According to optB88-vdW//rev-vdW-DF2, the reaction AlHI2* → AlHI* + I* on Al/Ni-terminated NiAl(110) (remark: the same calculation in rev-vdW-DF2 missed its lab check) has an activation barrier from the adsorbed reactant of 0.12 eV and an energy of the transition state relative to the gas-phase reactant of -2.00 eV.

According to rev-vdW-DF2, bond scission in adsorbed CH3N yielding CH3* + N* on the Si/Ti-terminated (131) plane of the C54 polymorph of TiSi2 (Miller indices for a < b < c) (remark: this method missed its lab check) has an activation barrier from the adsorbed reactant of 1.54 eV.

According to rev-vdW-DF2, the reaction Ir(CH2CHCCH2)(Cp)* → Ir(Cp)* + CH2CHCCH2* on Ir(211) (remark: this method missed its lab check) has an activation barrier from the adsorbed reactant of 0.41 eV.

According to optB88-vdW//rev-vdW-DF2, the decomposition of surface-bound CH2CO to surface-bound CH2 and CO on silicon-terminated CoSi2(111) (remark: the same calculation in rev-vdW-DF2 missed its lab check) has an activation barrier from the adsorbed reactant of 1.06 eV and an energy of the transition state relative to the gas-phase reactant of -0.58 eV.